DFT results

With PBEsol+DMFT, we obtain for Co2AlGe2 (P-3m1) a calculated band gap of 0.00 eV.
With HSE06, we obtain for LaCO3F (P-62m) (sheared by +1.2% between the [0001] and [11-20] axes) a calculated band gap of 6.84 eV.
Calculations on InGaZnO4 (R3m) with TASK yield a calculated band gap of 2.65 eV. In the lab, InGaZnO4 (phase not stated) shows a band gap of 3.4 eV.
Calculations on In5AlAs2Sb4 (P3m1) (+2% biaxial strain in the (0001) plane, other dimensions held) with r²SCAN+SOC (remark: doubtful: so small a gap may close between the k-points) yield a calculated band gap of 0.05 eV.